When Cd4STeSe2 in Pm is calculated with PET-OMat-S+D3(BJ) (machine-learned potential), the incompressibility is 49 GPa.
We ran PET-MAD-S 1.6+D3(BJ) (machine-learned potential) on In4GaAs5 in Imm2 and found that its incompressibility is 58 GPa.
We ran DFT (PBE) on BaSrF2Cl2 in Imma and found that its incompressibility is 42 GPa.
When Hf3ZrCN3 in R3m is calculated with PET-OMAD-S (machine-learned potential), the incompressibility is 250 GPa.
When Ta3V2C5 in Immm is calculated with PET-MAD-S 1.6 (machine-learned potential), the incompressibility is 247 GPa.
We ran DFT (PBE) on CuAu-I GaAlAs2 and found that its incompressibility is 64 GPa.
When Al5InN6 in P31m is calculated with MACE-MPA-0 (machine-learned potential), the incompressibility is 176 GPa.
When Y3ScIn4Al4N12 in P3m1 is calculated with DFT (PBEsol), the incompressibility is 194 GPa.
When FeW3 in Fm-3m is calculated with MACE-MPA-0 (machine-learned potential), the incompressibility is 275 GPa.
We ran DFT (PBE) on MgZnO2 in P3m1 and found that its incompressibility is 121 GPa.
We ran SevenNet-0 (machine-learned potential) on Al4B4AsP5Sb2 in P1 and found that its incompressibility is 88 GPa.
We ran DFT (r2SCAN) on NaCl-type yttrium bismuthide and found that its incompressibility is 59 GPa.